Simulation summary

Mn₂CrOsO₆ [No. 146] was studied in r2SCAN+U, where its enthalpy of formation equals -1.83 eV per atom.

FeGaN₂ [No. 156] was studied in r2SCAN, by a search for non-collinear orders, where its net magnetic moment (non-collinear calculation) equals 0.00 μB per formula unit.